Simulation summary

When a missing yttrium atom (v_{Y}) in bixbyite Y2O3 (charge +1, spin 1, on the Y site with 6 O at a mean 2.28 Å, about C1 symmetry, nucleus: Y with 6 O at 2.23 to 2.32 Å, 2.28 Å from the atom with the most spin) is calculated with r²SCAN on HSE06 geometries (remark: the state is in doubt; the isotropic part lacks core polarization), the isotropic ⁸⁹Y hyperfine coupling a is 2.78 MHz and the axial ⁸⁹Y hyperfine coupling b (A∥ = a + 2b) is -0.45 MHz.